Formula; Symmetry; System; Method; Remark; ²⁹Si Fermi contact term [MHz]; Anisotropic part b of the silicon-29 hyperfine interaction (where A∥ = a + 2b) [MHz]
silicon; -; nitrogen–vacancy pair, charge 0, spin 1/2, about Cs symmetry, nucleus: Si with 4 Si at 2.34 to 2.38 Å, 5.9 Å from the atom with the most spin, mean of 2 alike; r2SCAN on HSE06 geometries; the isotropic part lacks core polarization; -22.4; -3.70
α-quartz silica; P3₂21, trigonal; aluminum incorporated on the silicon sublattice, charge +1, spin 1, about C2 symmetry, nucleus: Si with 4 O at 1.60 to 1.61 Å, 3.73 Å from the atom with the most spin, mean of 2 alike; PBEsol on HSE06 geometries; "HSE06, which gave the structure, may spread the hole too far; the isotropic part lacks core polarization"; 2.98; -0.29
beta-silicon nitride; P6₃/m, hexagonal; phosphorus incorporated on the silicon sublattice adjacent to a nitrogen vacancy, charge -1, spin 1/2, on the N site with 3 Si at a mean 1.74 Å, about C1 symmetry, nucleus: Si with 4 N at 1.73 to 1.74 Å, 3.14 Å from the atom with the most spin; r2SCAN on HSE06 geometries; "this charge is never the stable one; the isotropic part lacks core polarization"; -38.3; -1.99
4H-silicon carbide; P6₃mc, hexagonal; silicon-on-carbon antisite, 4H polytype, charge +1, spin 1/2, on the quasi-cubic site of C, about C1 symmetry, nucleus: Si with 3 C at 1.87 to 1.88 Å and 1 Si at 2.16 Å, 2.16 Å from the atom with the most spin; DD-PBE0 on HSE06 geometries; the isotropic part lacks core polarization; 9.61; 0.52
zinc-blende Si₀.₅Ge₀.₅; F-43m, cubic; germanium vacancy adjacent to fluorine in an interstitial position, an ordered alloy, charge -2, spin 1/2, about Cs symmetry, nucleus: Si with 4 Ge at 2.40 to 2.42 Å, 6.27 Å from the atom with the most spin, mean of 2 alike; HSE06; the isotropic part lacks core polarization; -13.4; -2.18
sinoite (disilicon dinitride oxide); -; nitrogen vacancy, charge -2, spin 1/2, about C1 symmetry, nucleus: Si with 1 O at 1.72 Å, 2 N at 1.88 to 1.98 Å and 2 Si at 2.36 to 2.37 Å, with the most spin; DD-PBE0 on HSE06 geometries; the isotropic part lacks core polarization; -435; -24.0